First-principles data

DFT-r2SCAN predicts that Ga2GeS (I-42d, #122) has an effective electron mass mn* in the direction of lowest mass of 0.09 m_e, an effective electron mass mn* in the direction of largest mass of 0.10 m_e, an interband spacing to the next-higher band at the electron band edge of 0.85 eV, a smallest splitting between the lowest and next conduction bands near the conduction band minimum of 0.76 eV, an energy separation between the CBM and the opposite-spin conduction band edge of 0.00 eV and a smallest principal effective mass of holes of 0.70 m_e. r2SCAN+rVV10 gives MgIn2Te4 (I-4) an effective electron mass mn* in the direction of lowest mass of 0.19 m_e, an effective electron mass mn* in the direction of largest mass of 0.28 m_e, an interband spacing to the next-higher band at the electron band edge of 0.45 eV, a smallest splitting between the lowest and next conduction bands near the conduction band minimum of 0.36 eV, an energy separation between the CBM and the opposite-spin conduction band edge of 0.00 eV and a smallest principal effective mass of holes of 0.72 m_e. a calculation of effective masses (r2SCAN on HSE06's structure, without spin-orbit coupling) gives dolomite-type CaSn(BO3)2 an effective electron mass mn* in the direction of lowest mass of 0.58 m_e, an effective electron mass mn* in the direction of largest mass of 1.24 m_e, a conduction-band density of states effective mass of 0.72 m_e, an interband spacing to the next-higher band at the electron band edge of 2.81 eV, a smallest splitting between the lowest and next conduction bands near the conduction band minimum of 2.68 eV and an energy separation between the CBM and the opposite-spin conduction band edge of 0.00 eV. DFT-r2SCAN gives BiIn8Ga16Al7O48 (C2, #5) an effective electron mass mn* in the direction of lowest mass of 0.37 m_e, an effective electron mass mn* in the direction of largest mass of 0.40 m_e, an interband spacing to the next-higher band at the electron band edge of 2.18 eV, a smallest splitting between the lowest and next conduction bands near the conduction band minimum of 1.85 eV, an energy separation between the CBM and the opposite-spin conduction band edge of 0.00 eV and a smallest principal effective mass of holes of 3.78 m_e. DFT-r2SCAN predicts that InAlO3 (P63/mmc, #194) has an effective electron mass mn* in the direction of lowest mass of 0.30 m_e, an effective electron mass mn* in the direction of largest mass of 0.31 m_e, an interband spacing to the next-higher band at the electron band edge of 1.76 eV, a smallest splitting between the lowest and next conduction bands near the conduction band minimum of 1.45 eV, an energy separation between the CBM and the opposite-spin conduction band edge of 0.00 eV and a smallest principal effective mass of holes of 1.20 m_e. DFT-r2SCAN gives Cu4CdZnSi2S8 (P-42m, #111) an effective electron mass mn* in the direction of lowest mass of 0.23 m_e, an effective electron mass mn* in the direction of largest mass of 0.30 m_e, an interband spacing to the next-higher band at the electron band edge of 0.74 eV, a smallest splitting between the lowest and next conduction bands near the conduction band minimum of 0.66 eV, an energy separation between the CBM and the opposite-spin conduction band edge of 0.00 eV and a smallest principal effective mass of holes of 1.08 m_e. DFT-r2SCAN predicts that MgSnP2 (I-42d) has an effective electron mass mn* in the direction of lowest mass of 0.19 m_e, an effective electron mass mn* in the direction of largest mass of 0.19 m_e, an interband spacing to the next-higher band at the electron band edge of 0.21 eV, a smallest splitting between the lowest and next conduction bands near the conduction band minimum of 0.15 eV, an energy separation between the CBM and the opposite-spin conduction band edge of 0.00 eV and a smallest principal effective mass of holes of 0.56 m_e. r2SCAN+rVV10 predicts that K2Nb3F9 (C2/m, #12) (remark: or more) has an effective electron mass mn* in the direction of lowest mass of 50.00 m_e, an effective electron mass mn* in the direction of largest mass of 50 m_e, a smallest principal effective mass of holes of 50.00 m_e and an effective hole mass mh* along the direction of largest mass of 50 m_e. DFT-r2SCAN predicts that CdAlAsSe (Pca21, #29) has an effective electron mass mn* in the direction of lowest mass of 0.13 m_e, an effective electron mass mn* in the direction of largest mass of 0.15 m_e, an interband spacing to the next-higher band at the electron band edge of 0.66 eV, a smallest splitting between the lowest and next conduction bands near the conduction band minimum of 0.57 eV, an energy separation between the CBM and the opposite-spin conduction band edge of 0.00 eV and a smallest principal effective mass of holes of 0.42 m_e. DFT-r2SCAN gives Zn2Al2O5 (R3m, #160) an effective electron mass mn* in the direction of lowest mass of 0.33 m_e, an effective electron mass mn* in the direction of largest mass of 0.35 m_e, an interband spacing to the next-higher band at the electron band edge of 1.97 eV, a smallest splitting between the lowest and next conduction bands near the conduction band minimum of 1.67 eV, an energy separation between the CBM and the opposite-spin conduction band edge of 0.00 eV and a smallest principal effective mass of holes of 2.03 m_e. a calculation of effective masses (r2SCAN on HSE06's structure, without spin-orbit coupling) predicts that Al4SiC4 (P63mc, #186) has an effective electron mass mn* in the direction of lowest mass of 0.30 m_e, an effective electron mass mn* in the direction of largest mass of 0.50 m_e, a conduction-band density of states effective mass of 0.77 m_e, an interband spacing to the next-higher band at the electron band edge of 0.27 eV, a smallest splitting between the lowest and next conduction bands near the conduction band minimum of 0.09 eV and an energy separation between the CBM and the opposite-spin conduction band edge of 0.00 eV. a calculation of effective masses (r2SCAN on HSE06's structure, without spin-orbit coupling) predicts that cubic Er2Ge2O7 has an effective electron mass mn* in the direction of lowest mass of 0.35 m_e, an effective electron mass mn* in the direction of largest mass of 0.35 m_e, a conduction-band density of states effective mass of 0.34 m_e, an interband spacing to the next-higher band at the electron band edge of 1.54 eV, a smallest splitting between the lowest and next conduction bands near the conduction band minimum of 1.42 eV and an energy separation between the CBM and the opposite-spin conduction band edge of 0.00 eV. DFT-r2SCAN predicts that BaTa2O6 (Pbam) has an effective electron mass mn* in the direction of lowest mass of 0.90 m_e, an effective electron mass mn* in the direction of largest mass of 3.89 m_e, an interband spacing to the next-higher band at the electron band edge of 0.13 eV, a smallest splitting between the lowest and next conduction bands near the conduction band minimum of 0.09 eV, an energy separation between the CBM and the opposite-spin conduction band edge of 0.00 eV and a smallest principal effective mass of holes of 1.05 m_e. r2SCAN+rVV10 gives AlGeO3 (P-31m, #162) an effective electron mass mn* in the direction of lowest mass of 0.38 m_e, an effective electron mass mn* in the direction of largest mass of 0.51 m_e, an interband spacing to the next-higher band at the electron band edge of 2.22 eV, a smallest splitting between the lowest and next conduction bands near the conduction band minimum of 2.07 eV, an energy separation between the CBM and the opposite-spin conduction band edge of 0.00 eV and a smallest principal effective mass of holes of 0.36 m_e.